Simulation summary

We ran r2SCAN+rVV10 on the reaction Sn* + F* + CH3SH(g) → Sn(SCH3)* + HF(g) at a top Sn atom (originally bonded to 6 F) on SnF$_4$ (001) (A = 1.65 nm² per surface cell) (remark: not checked against measurements) and found that its reaction energy of the ligand's uptake is -0.44 eV.

When the reaction Ga(C2H5)2* + F* + Zn(C2H5)2(g) → Ga(C2H5)3* + ZnF(C2H5)(g) at a top Ga atom (originally bonded to 5 F) on GaF$_3$(01-12) surface at its five-coordinated site (A = 2.01 nm² per surface cell) is calculated with RPBE//r2SCAN+rVV10 (remark: not checked against measurements; a state may be metastable), the reaction energy of the ligand's uptake is 0.19 eV.

We ran RPBE//r2SCAN+rVV10 on the reaction Hf(C2H5)2* + F* + Zn(C2H5)2(g) → Hf(C2H5)3* + ZnF(C2H5)(g) at a top Hf atom (originally bonded to 6 F) on amorphous HfOF$_2$ (a-HfOF$_2$) (A = 1.39 nm² per surface cell) (remark: not checked against measurements; one site of one small amorphous model) and found that its reaction energy of the ligand's uptake is 1.56 eV.

We ran HSE06-D3(BJ)//r2SCAN+rVV10 on the reaction Si* + F* + Zn(C2H5)2(g) → Si(C2H5)* + ZnF(C2H5)(g) at a top Si atom (originally bonded to 3 N and 1 F) on β-Si3N4(0001) with 6.0 F and 6.0 NH per nm² (1.50 nm² cell) (remark: not checked against measurements) and found that its reaction energy of the ligand's uptake is 0.34 eV.

When the reaction Y* + Hdmae(g) → Y(dmae)* + H* (on O) (dmae = 2-dimethylaminoethoxide) at a top Y atom (originally bonded to 5 O) on clean Y$_2$O$_3$(111) slab with the bixbyite structure (A = 1.94 nm² per surface cell) is calculated with HSE06-D3(BJ)//r2SCAN+rVV10 (remark: not checked against measurements; a state may be metastable), the reaction energy of the ligand's uptake is -3.00 eV.

When the reaction BaCl* + F* + HCl(g) → BaCl2* + HF(g) at a top Ba atom (originally bonded to 7 F) on BaF$_2$ (111) (A = 1.48 nm² per surface cell) is calculated with ωB97M-V//r2SCAN+rVV10 (remark: not checked against measurements), the reaction energy of the ligand's uptake is -0.23 eV.

When the reaction Al(SCH3)* + F* + CH3SH(g) → Al(SCH3)2* + HF(g) at a top Al atom (originally bonded to 3 O and 3 F) on fluorinated α-Al$_2$O$_3$ (0001) surface with an F coverage of 15.3 nm⁻² (A = 1.37 nm² per surface cell) is calculated with r2SCAN+rVV10 (remark: not checked against measurements; a state may be metastable), the reaction energy of the ligand's uptake is 2.01 eV.

When the reaction Al* + F* + Hdmae(g) → Al(dmae)* + HF(g) (dmae = 2-dimethylaminoethoxide) at a top Al atom (originally bonded to 5 F) on 5-fold site of α-AlF$_3$(01-12) (A = 1.92 nm² per surface cell) is calculated with HSE06-D3(BJ)//r2SCAN+rVV10 (remark: not checked against measurements), the reaction energy of the ligand's uptake is -0.88 eV.

We ran HSE06-D3(BJ)//r2SCAN+rVV10 on the reaction Zr(OH)* + F* + H2O(g) → Zr(OH)2* + HF(g) at a top Zr atom (originally bonded to 6 F; already out on the surface, 6.4 Å from its lattice site) on fluorinated (-111)-oriented slab of monoclinic ZrO$_2$ with 18.0 × 10¹⁴ fluorine atoms per cm² (with surface reconstruction, 1.33 nm² surface cell) (remark: not checked against measurements; a state may be metastable; includes a rearrangement of the surface; the surface has many rebuilt forms, and lower ones may exist; the surface is metastable, as it has a lower form) and found that its reaction energy of the ligand's uptake is -0.02 eV.

We ran HSE06-D3(BJ)//r2SCAN+rVV10 on the reaction Sn(OiPr)* + iPrOH(g) → Sn(OiPr)2* + H* (on O) at a top Sn atom (originally bonded to 5 O) on bare rutile SnO2(110) (1.29 nm² cell) (remark: not checked against measurements; a state may be metastable; sensitive to the slab's thickness) and found that its reaction energy of the ligand's uptake is 0.04 eV.

We ran HSE06-D3(BJ)//r2SCAN+rVV10 on the reaction Sr* + NH3(g) → Sr(NH3)* at a top Sr atom (originally bonded to 7 F) on SrF$_2$ (111) (A = 1.29 nm² per surface cell) (remark: not checked against measurements) and found that its reaction energy of the ligand's uptake is -0.56 eV.

When the reaction Cu(py)* + pyridine(g) → Cu(py)2* (py = pyridine) at a top Cu atom (originally bonded to 3 Cl) on CuCl (110) (A = 1.60 nm² per surface cell) is calculated with HSE06-D3(BJ)//r2SCAN+rVV10 (remark: not checked against measurements; the whole slab distorted, so it may not be the real surface), the reaction energy of the ligand's uptake is -0.60 eV.

We ran rev-vdW-DF2//r2SCAN+rVV10 on the reaction Zr(dmae)2* + F* + Hdmae(g) → Zr(dmae)3* + HF(g) (dmae = 2-dimethylaminoethoxide) at a top Zr atom (originally bonded to 6 F) on (100) surface of β-ZrF$_4$ (A = 1.54 nm² per surface cell) (remark: not checked against measurements; a state may be metastable) and found that its reaction energy of the ligand's uptake is 0.44 eV.

When the reaction Ni* + Cl* + Hacnac(g) → Ni(acnac)* + HCl(g) (acnac = 4-iminopent-2-en-2-olate) at a top Ni atom (originally bonded to 5 Cl) on NiCl$_2$ (10-14) (A = 1.44 nm² per surface cell) is calculated with r2SCAN+rVV10 (remark: not checked against measurements), the reaction energy of the ligand's uptake is 0.00 eV.

We ran ωB97M-V//r2SCAN+rVV10 on the reaction Sc(OCH3)2* + F* + CH3OH(g) → Sc(OCH3)3* + HF(g) at a top Sc atom (originally bonded to 6 F) on ScF3(100) at its sixfold site (1.62 nm² cell) (remark: not checked against measurements) and found that its reaction energy of the ligand's uptake is 0.53 eV.

When the reaction FeCl2* + PMe3(g) → FeCl2(PMe3)* at the added Fe atom (originally bonded to 4 Fe) on Fe(110) with an adatom (A = 1.44 nm² per surface cell) is calculated with rev-vdW-DF2//r2SCAN+rVV10 (remark: not checked against measurements; a ligand lies nearer to the terrace than to the adatom; a state may be metastable), the reaction energy of the ligand's uptake is -1.70 eV.

When the reaction Ti* + F* + H2(g) → TiH* + HF(g) at a top Ti atom (originally bonded to 4 O and 2 F) on fluorinated anatase TiO$_2$(101) surface bearing 10.3 F per nm² (A = 1.16 nm² per surface cell) is calculated with ωB97M-V//r2SCAN+rVV10 (remark: not checked against measurements; a state may be metastable), the reaction energy of the ligand's uptake is 1.78 eV.

When the reaction Pb(NH3)* + NH3(g) → Pb(NH3)2* at a top Pb atom (originally bonded to 7 F) on (111) surface of β-PbF$_2$ (A = 1.35 nm² per surface cell) is calculated with ωB97M-V//r2SCAN+rVV10 (remark: not checked against measurements; a state may be metastable), the reaction energy of the ligand's uptake is -0.31 eV.

We ran HSE06-D3(BJ)//r2SCAN+rVV10 on the reaction La* + N2H4(g) → La(N2H4)* at a top La atom (originally bonded to 8 Cl) on LaCl$_3$ (10-10) (A = 1.96 nm² per surface cell) (remark: not checked against measurements) and found that its reaction energy of the ligand's uptake is -1.23 eV.

When the reaction Li* + F* + CF3COOH(g) → Li(CF3COO)* + HF(g) at a top Li atom (originally bonded to 5 F) on LiF (100) (A = 1.18 nm² per surface cell) is calculated with ωB97M-V//r2SCAN+rVV10 (remark: not checked against measurements), the reaction energy of the ligand's uptake is 0.26 eV.

When the reaction YCl* + F* + SiCl4(g) → YCl2* + SiFCl3(g) at the added Y atom (originally bonded to 6 F) on YF3(010) with one added YF3 unit (1.66 nm² cell) is calculated with rev-vdW-DF2//r2SCAN+rVV10 (remark: not checked against measurements), the reaction energy of the ligand's uptake is -0.12 eV.

When the reaction MgI* + F* + SiI4(g) → MgI2* + SiFI3(g) at a top Mg atom (originally bonded to 5 F) on MgF$_2$ (110) (A = 1.58 nm² per surface cell) is calculated with RPBE//r2SCAN+rVV10 (remark: not checked against measurements; a state may be metastable), the reaction energy of the ligand's uptake is 1.18 eV.

We ran r2SCAN+rVV10 on the reaction GaH* + Cl* + H2(g) → GaH2* + HCl(g) at a top Ga atom (originally bonded to 3 N and 2 Cl) on GaN(0001), with three Cl for every four top Ga atoms (1.05 nm² cell) (remark: not checked against measurements; a state may be metastable; the polar slab has an unscreened field) and found that its reaction energy of the ligand's uptake is 4.04 eV.

We ran RPBE//r2SCAN+rVV10 on the reaction Zn* + F* + SiBr4(g) → ZnBr* + SiFBr3(g) at the added Zn atom (originally bonded to 5 F) on ZnF$_2$(110) plus one ZnF$_2$ unit (A = 1.65 nm² per surface cell) (remark: not checked against measurements) and found that its reaction energy of the ligand's uptake is -0.93 eV.